formula  space group  method  computed least direct gap [eV]
ZnCa2As2  Cmc21, orthorhombic  r2SCAN  1.33